DFT results

ZrNb2Fe5 [R3m], (10-14) surface; DFT (r2SCAN); surface energy: 2.53 J/m2
AlHfBO5 [P4/nmm]; DFT (r2SCAN); volume: 11.8 Å³/atom
Mg3MoO6 [R3]; derived from the RPA on formation and cohesion (on r2SCAN's orbitals); formation energy per O atom by the RPA: -4.34 eV
B2O3 [P3_121, No. 152], no spin; r2SCAN+rVV10; bulk modulus: 13 GPa; vs measured: B2O3 (amorphous, glass): bulk modulus 14.2 GPa (ultrasonic)
Cr3AlC [Pm-3m]; DFT (r2SCAN); energy of formation: -0.02 eV/atom
AgScIr2O6 [C2/m]; DFT (r2SCAN) (remark: the magnetic order is undecided); net moment: 0.01 μB/atom
CsAs2Cl7 [Pnma]; DFT (r2SCAN); energy of formation: -1.13 eV/atom
Mn3Si [Pm-3m]; DFT (r2SCAN); states at Fermi level: 0.451 per eV per atom